With harmonic transition-state theory on RPBE//rev-vdW-DF2, we obtain for the reaction CH3OH* → CH2OH* + H* on Rh(111) precovered with 1.3 hfac per nm² (1.57 nm² cell, hfac: hexafluoroacetylacetonate) a log10 of the forward rate constant in s⁻¹ (200 °C) of 3.9, a log10 of the forward rate constant in s⁻¹ (300 °C) of 5.5, a log10 of the forward rate constant in s⁻¹ (400 °C) of 6.5 and a log10 of the backward rate constant in s⁻¹ (300 °C, per site at unit coverages) of 7.1. With harmonic transition-state theory on rev-vdW-DF2, we obtain for the loss of one I atom from adsorbed MoI4 to the Mo(110) surface, leaving MoI3* and I*, at a C2H5 precoverage of 3.6 per nm² (1.12 nm² cell) (remark: this method missed its lab check on clean surfaces' barriers; an adsorbed state may be short-lived; it may split as it lands; the barrier may be too high, as the path starts above the reactants' lowest state; the saddle has no imaginary mode on a rigid slab; the layer rearranges into a higher form than its reference, and a lower one may exist; may be too fast, as any rise to the separated fragments isn't counted) a log10 of the forward rate constant in s⁻¹ (200 °C) of 9.1, a log10 of the forward rate constant in s⁻¹ (300 °C) of 9.7 and a log10 of the forward rate constant in s⁻¹ (400 °C) of 10.2. With harmonic transition-state theory on optB88-vdW//rev-vdW-DF2, we obtain for decomposition of adsorbed OC(O)CFO to adsorbed CFO and adsorbed CO2 on the Ir(100) surface (remark: the same calculation in rev-vdW-DF2 missed its lab check on barriers) a log10 of the forward rate constant in s⁻¹ (200 °C) of 4.8, a log10 of the forward rate constant in s⁻¹ (300 °C) of 6.1, a log10 of the forward rate constant in s⁻¹ (400 °C) of 7.0 and a log10 of the backward rate constant in s⁻¹ (300 °C, per site at unit coverages) of 0.1.